crystal  space group  method  heat of formation [eV/atom]
Hf2NbO8Ti  #3  MACE-MPA-0 (machine-learned potential)  -3.30